When the reaction OH* + BuSH → SBu* + H2O (BuSH = butanethiol) on amorphous TiO$_2$ with 4.1 OH/nm² (1.46 nm² cell) is calculated with optB88-vdW//r²SCAN+rVV10 (remark: r2SCAN+rVV10 missed its lab check on barriers; one patch of a glass that a learned potential made), the activation barrier from the adsorbed state is 0.42 eV and the transition-state energy relative to the separated reactants is -0.81 eV.
When the reaction [C6H17N2Si]* + Mo(C6H6)2 → [C6H17N2Si]Mo(C6H6)* + C6H6 at a full inhibitor layer of bis(dimethylamino)dimethylsilane (bound by SiMe2(NMe2)2 → SiC6H17N2* + ½ H2; 2.0 per nm²) on bare Mo(110) slab (1.54 nm² cell, gas at 10 Pa) is calculated with transition-state theory on optB88-vdW//r²SCAN+rVV10 (remark: not checked against measurements; a spectator ligand has slipped on or left its metal; from a constrained structure, not a true saddle; with estimated vibrations), the log10(k/s⁻¹) from the adsorbed state at 250 °C is -10.3.
When a Cl atom (bonded to Ti; one of 2 alike) of intact adsorbed TiCl4 on hydroxylated m-HfO$_2$($\bar{1}$11) with terminal and bridging OH coverages of 2.3 and 2.3 nm⁻² (coverage 0.76 per nm²) is calculated with r²SCAN on r²SCAN+rVV10 geometries (remark: a bond of the surface opens), the ground-state QTAIM charge of Cl is -0.58 e, the final-state Bader charge of Cl, including the core-hole charge is 0.06 e, the Bader electrons gained by the adsorbate upon core-hole creation (overestimates the charge transfer) is 0.19 and the highest minus lowest initial-state Cl 2p3/2 core-level shift (CLS) among like atoms is 0.12 eV.
We ran CCSD(T)//PBE0-D3(BJ) on the gas-phase reaction GaCl2(NHEt) → GaHCl2 + HN=CHMe (remark: not checked against measurements) and found that its H$_{TS}$ − H$_{reactants}$ at 298 K, single step is 163.9 kJ mol⁻¹.